Calculated properties

Q: What does DFT (r2SCAN) give for a (021) slab of orthorhombic Hf2ZnN (No. 63)?
A: The E_vac − E_F is 3.90 eV.

Task: estimate the DFT (r2SCAN) result for a (130) slab of orthorhombic YFe4Si2 (No. 58).
Answer: E_vac − E_F 4.06 eV

Task: estimate the DFT (r2SCAN) result for a (114) slab of orthorhombic La3Ga8 (No. 71).
Answer: E_vac − E_F 3.77 eV

Q: What does r2SCAN+rVV10 give for a (100) slab of orthorhombic Cu2SnTe3 (No. 44)?
A: The E_vac − E_F is 5.12 eV.

As measured, TiN (Fm-3m) has a work function of 3.74 eV.
Q: What does DFT (r2SCAN) give for a (100) slab of osbornite (titanium nitride)?
A: The E_vac − E_F is 2.74 eV.

Task: estimate the DFT (r2SCAN) result for a (010) slab of orthorhombic KBaHg6 (No. 38).
Answer: E_vac − E_F 2.99 eV

Task: estimate the DFT (r2SCAN) result for a (130) slab of orthorhombic ZrFe4Si2 (No. 58).
Answer: E_vac − E_F 4.37 eV

Task: estimate the DFT (r2SCAN) result for a (301) slab of monoclinic Hf2Ti3BN4 (No. 12).
Answer: E_vac − E_F 2.97 eV

Task: estimate the DFT (r2SCAN) result for a (100) slab of δ′-dititanium nitride.
Answer: E_vac − E_F 3.26 eV

Q: What does DFT (r2SCAN) give for a (111) slab of tetragonal Nd2ScSi2 (No. 127)?
A: The E_vac − E_F is 3.66 eV.

Q: What does DFT (r2SCAN) give for the (112) surface of ThCuAs2 (P4/nmm)?
A: The E_vac − E_F is 3.97 eV.

Task: estimate the DFT (r2SCAN) result for a (131) slab of monoclinic TiNb2C2 (No. 15).
Answer: E_vac − E_F 3.93 eV

Task: estimate the DFT (r2SCAN) result for the (221) surface of L12 YAl3 (Pm-3m).
Answer: E_vac − E_F 3.83 eV

Task: estimate the DFT (r2SCAN) result for a (0001) slab of trigonal Ti6Ge2C (No. 164).
Answer: E_vac − E_F 4.45 eV

Task: estimate the DFT (r2SCAN) result for a (112) slab of tetragonal Co6AlGe (No. 123).
Answer: E_vac − E_F 4.89 eV

Q: What does DFT (r2SCAN) give for a (601) slab of monoclinic Fe8Co2Ga (No. 12)?
A: The E_vac − E_F is 4.81 eV.

Q: What does r2SCAN+rVV10 give for a (10-10) slab of hexagonal CaIn2P2 (No. 194)?
A: The E_vac − E_F is 3.48 eV.

Task: estimate the DFT (r2SCAN) result for the (10-1) surface of EuOsSi2 (P21/m).
Answer: E_vac − E_F 2.84 eV

Q: What does DFT (r2SCAN) give for the (110) surface of BaMg5Sn2 (Immm)?
A: The E_vac − E_F is 2.65 eV.

Task: estimate the DFT-PBEsol result for a (10-10) slab of hexagonal Nb2CP (No. 194).
Answer: E_vac − E_F 4.37 eV

Task: estimate the DFT (r2SCAN) result for a (001) slab of MoPt2-type VPt2.
Answer: E_vac − E_F 5.10 eV

Task: estimate the DFT (r2SCAN) result for a (103) slab of orthorhombic CaMg5Zn2 (No. 71).
Answer: E_vac − E_F 3.57 eV

Task: estimate the DFT (r2SCAN) result for the (102) surface of Ca5Hg3 (I4/mcm).
Answer: E_vac − E_F 2.96 eV

Task: estimate the DFT (r2SCAN) result for a (114) slab of orthorhombic TiMo3 (No. 71).
Answer: E_vac − E_F 4.12 eV